crystal & space group & case & method & remark & result \\
\hline
Si(100)-p(2×2) (clean, buckled dimers) & - & surface Si atom (bonded to 3 Si, and to O of the adsorbate; 0.4 Å below the adsorbate-free surface's top heavy atom) beside reacted CF3COOH (split into C2F3O2 (on Si) and H (on Si)), surface coverage 0.85 nm⁻² & r²SCAN on r²SCAN+rVV10 geometries & other products may be lower & atoms-in-molecules (AIM) charge on Si in the ground state 0.78 e; Si Bader charge (core-hole state, incl. hole charge) -0.32 e \\
Ru segregated at the Σ5 (310)[001] symmetric tilt grain boundary in fcc Ir & - & one solute per 0.94 nm² of boundary area & DFT (r2SCAN) & only its sign was checked against measurements & Rice-Wang embrittlement energy per solute atom, signed negative for embrittlers and positive for cohesion enhancers, solute at its lowest-energy site on either fracture surface 0.02 eV; ΔW$_{sep}$ per unit area with the solute on its preferred fracture surface, at the most stable site 0.00 J/m² \\
gaseous SiCl(OH)2 & - & name: chlorodihydroxosilicon & CCSD(T)//ωB97X-D3(BJ) & not checked against measurements & IE_v 8.59 eV; IE_ad 7.12 eV; electron affinity at the fixed neutral geometry 1.09 eV; adiabatic electron affinity 2.05 eV; first VDE of the corresponding monoanion 3.29 eV \\
free-standing (110) slab of monoclinic (P21/c) HfO$_{2}$ with 8 cation layers & - & 5 H$_{2}$O(ads) per side per cell, cell area 38 Å² & one-shot HSE06 on r²SCAN+rVV10 orbitals and geometries & the same calculation in r2SCAN+rVV10 missed its lab check & γ$_{surf}$ (mean of both faces, relative to the crystal and free H2O at 0 K) -0.6 J/m²; energy of adsorption on the initially bare film, per H$_{2}$O (negative when energetically favoured) -1.017 eV \\
isolated Al$_{2}$O$_{3}$(010) slab of 5 cation layers built from the θ phase (C2/m) & - & indices defined for lattice constants 11.8, 2.9, 5.6 Å, nothing adsorbed & r²SCAN+rVV10 & this method missed its lab check; it may have no barrier to the lower form; only metastable & percent change in the distance between cation planes 1 and 2 with respect to the bulk (counting from the side with the higher vacuum level) 10.5 %; percent change in the distance between cation planes 2 and 3 with respect to the bulk (counting from the side with the higher vacuum level) -8.0 %; percent change in the distance between cation planes 3 and 4 with respect to the bulk (counting from the side with the higher vacuum level) 14.2 %; percent change in the distance between cation planes 4 and 5 with respect to the bulk (counting from the side with the higher vacuum level) -27.3 % \\
single fluorine adatom on the bare NiSi(010) surface indexed in the Pnma setting with b as the smallest lattice parameter & - & - & transition-state theory on rev-vdW-DF2 with r²SCAN+rVV10's prefactor & the same calculation in r2SCAN+rVV10 missed its lab check on barriers; probably depends on the cell's size; the thin slab distorts; the surface is metastable, as it has a lower form & site-to-site jump frequency per path along the easiest direction at 25 °C 0.016 s⁻¹; site-to-site jump frequency per path along the easiest direction at 100 °C 13 s⁻¹; site-to-site jump frequency per path along the easiest direction at 250 °C 29000 s⁻¹; site-to-site jump frequency per path along the easiest direction at 400 °C 2.1e+06 s⁻¹ \\
hafnium platinum silicide (HfPtSi) & Pnma & r2SCAN-relaxed structure, b < a < c & r²SCAN + Boltzmann transport with a constant mean free path & not checked against measurements; its Fermi surface is small, so slight doping could change this greatly & orbital MR (B ⊥ I, Bλ = 100 T nm, three-axis average) 5.7 %; orbital MR (B ⊥ I, Bλ = 1000 T nm, three-axis average) 180 %; three-axis-averaged longitudinal orbital magnetoresistance at Bλ = 100 T·nm 1.4 %; three-axis-averaged longitudinal orbital magnetoresistance at Bλ = 1000 T·nm 18 % \\
bare Co(0001) & - & C atom (in C2H6Si; bonded to 3 H and Si; one of 2 alike) of reacted SiMe3Cl (split into C2H6Si (on Co), CH3 (on Co) and Cl (on Co)), coverage 1.19 per nm² & RPBE ΔSCF on r²SCAN+rVV10 geometries & its lab check passed, but had no case like this; other products may be lower & C 1s core-level binding energy relative to E$_{F}$ (calibrated against one experimental peak) 283.77 eV \\
Mn on Mo's site beside a vacancy of Se in free-standing monolayer 2H-MoSe2 & - & - & r²SCAN+rVV10 + SOC & such values missed their lab check & (-/2-) CTL above the VBM 2.02 eV; (-/2-) CTL below the CBM -0.56 eV; absolute (-1/-2) transition level (vacuum level = 0) -3.46 eV \\
clean (110) surface of tungsten & - & ZrCl4 adsorbed, simulation cell cross-section 1.13 nm² & r²SCAN+rVV10 & the adsorbed molecule has a nearly broken bond & closest approach of the molecule's Zr to any surface W atom 2.74 angstrom; closest approach of the molecule's Cl to any surface W atom 2.55 angstrom; maximum fractional increase in the molecule's Zr-Cl bond length upon adsorption 26 %; Bader net charge of the adsorbate -1.02 e \\
the aqueous half-reaction [Cu(SO4)2(H2O)4]²⁻ + e⁻ ⇌ [Cu(SO4)2]³⁻ + 4 H2O & - & ligand, in any protonation state: sulfate & r²SCAN-D4/SMD//B3LYP-D4 with 12 explicit outer waters & the method's mean absolute error on like measurements is 0.30 V & standard electrode potential vs SHE -0.39 V \\
*MoO$_{2}$Cl$_{2}$ → *MoOCl$_{2}$ + *O on Mo(110) predosed with zinc to 14.3 atoms nm⁻² & - & cell cross-section 1.12 nm^2 & optB88-vdW//rev-vdW-DF2 & the same calculation in rev-vdW-DF2 missed its lab check on clean surfaces' barriers & E$_{a}$ from the adsorbed reactant 1.29 eV; E$_{TS}$ relative to the gas-phase reactant -0.10 eV; transition-state destabilisation relative to the clean surface, both energies referenced to the gas (positive = less stable) 4.61 eV \\
amorphous GaZnO_x (Ga/Zn = 1/2) & - & Zn atom (bonded to 4 O; 3.65 Å from the defect) at an O vacancy holding one H (charge +1; as H on metal; the missing O was bonded to 2 Ga and 1 Zn; nearest metals Ga at 1.8 Å, Zn at 1.9 Å, Zn at 2.5 Å, Ga at 3.2 Å and Zn at 3.6 Å) & DFT (r2SCAN) & such values missed their lab check; a learned potential made the glass; includes a lasting rearrangement of the glass & ⁶⁷Zn quadrupolar coupling constant C_Q 28.7 MHz; quadrupolar asymmetry parameter η$_{Q}$ 0.55 \\
gallium antimonide (GaSb) & F-43m & substitutional Y on the Ga sublattice at an anti-phase boundary on (110), net charge 0 e & r²SCAN (VASP) & - & defect relaxation volume away from the fault, in the bulk-like region 25.8 Å^3 \\
anatase TiO$_{2}$ co-doped with 2 Al substituting for Ti and 2 interstitial Li per 8 formula units & - & most stable configuration found, cell and ions fully relaxed, P-4m2 symmetry, ideal anatase axes (a ≤ b) & DFT (PBEsol) & not checked against measurements & cell parameter a 3.782 angstrom; unit cell parameter b 3.782 angstrom; unit cell parameter c 9.366 angstrom; V$_{cell}$/Z 33.50 Å^3 \\
HfSb & Cmcm & r2SCAN structure, axes a < b < c & HSE06 + Boltzmann transport with a constant mean free path & not checked against measurements & orbital MR (B ⊥ I, Bλ = 100 T nm, three-axis average) 1.0 %; orbital MR (B ⊥ I, Bλ = 1000 T nm, three-axis average) 32 %; three-axis-averaged longitudinal orbital magnetoresistance at Bλ = 100 T·nm 0.32 %; three-axis-averaged longitudinal orbital magnetoresistance at Bλ = 1000 T·nm 8.1 % \\
Na_i in amorphous Zn$_{2}$SiO$_{4}$ & - & Fermi energy at midgap & DFT (r2SCAN) & not checked against measurements; a learned potential made the glass & most stable charge state 1 e \\
C$_{2}$H$_{5}$ dissociation into CH$_{3}$ and CH$_{2}$ on the Si-terminated (011) surface of PtSi (lattice axes b < a < c) & - & - & harmonic transition-state theory on r²SCAN+rVV10//rev-vdW-DF2 & the same calculation in rev-vdW-DF2 missed its lab check on barriers & log10(k$_{1}$/s⁻¹), forward step, T = 200 °C -14.6; log10(k$_{1}$/s⁻¹), forward step, T = 300 °C -9.9; log10(k$_{1}$/s⁻¹), forward step, T = 400 °C -6.5; log10 of the reverse rate constant in s⁻¹ at 300 °C, per site at unit coverages -8.5 \\
GeTe & R3m & polar rhombohedral structure, in tension along [0001], other stresses relaxed & RPBE & the same calculation in r2SCAN missed its lab check; the functionals may not fail in the same way & ideal tensile strength σ$_{ideal}$ at the first Cauchy stress maximum 0.67 GPa \\
polar orthorhombic (Pca21) Hf0.5Zr0.5O2 with Y on 6.25% of the cation sites and compensating vacancies on 1.56% of the O sites & - & (001) film at -2% biaxial strain, one quasi-random Hf15Zr15Y2O63 cell & HSE06 on r²SCAN+rVV10 geometries & not checked against measurements & calculated E$_{g}$ (counting any defect levels) 4.9 eV \\
rearranged form of amorphous Si3N4 with F and NH, after replacing 2.6 N per nm² by 3 F each & - & reaction N(surface) + 3/2 F2(g) → 3 F(surface) + 1/2 N2(g), 1.16 nm^2 surface supercell & r²SCAN+rVV10 & not checked against measurements; a rebuilt layer, which a real surface needn't reach; its edge-sharing tetrahedra may be unusually reactive; one patch of a glass that a learned potential made & mean ΔE$_{rxn}$ from zero up to this coverage -11.73 eV \\
the reaction Ni(Cp)* → Ni* + (Cp)* on Al/Ni-terminated NiAl(110) precovered with 12.8 Al per nm² & - & 0.94 nm² cell & optB88-vdW//rev-vdW-DF2 & the same calculation in rev-vdW-DF2 missed its lab check on clean surfaces' barriers; the barrier may be too high, as the path starts above the reactants' lowest state; the saddle is mainly another motion than the bond's breaking & E$_{a}$ from the adsorbed reactant 0.97 eV \\
hafnon (HfSiO$_{4}$) & - & O-site vacancy (V$_{\mathrm{O}}$), total magnetization (μB): 1 for q = +1, 0 for q = 0 & DD-r²SCAN & one charge is never the lowest (negative U); such values missed their lab check & classical (Franck-Condon) emission energy for radiative electron capture at charge +1 3.14 eV; vertical photoionization energy for electron emission from charge state 0 6.16 eV; vertical transition energy for radiative hole capture, initial charge state 0 2.42 eV; vertical photoionisation energy for hole release from charge state +1 5.44 eV \\
gas-phase reaction HiPr-amd → CH3CH(CH3)NHC(CH3)N + CH3CHCH3 & - & HiPr-amd: N,N'-diisopropylacetamidine & rev-vdW-DF2//PBE0-D3(BJ) & not checked against measurements & reaction enthalpy at 298 K 315.5 kJ mol⁻¹ \\